* rhombohedral NiPt in R$\bar{3}$m, #166: PBEsol mass density 16.21 g/cm^3, mean nearest-neighbour (NN) spacing 2.603 Å, lattice parameter a 2.676 Å, cell parameter along the c axis 12.57 Å, mean bond length between the Ni site and its 12 nearest neighbours 2.640 Å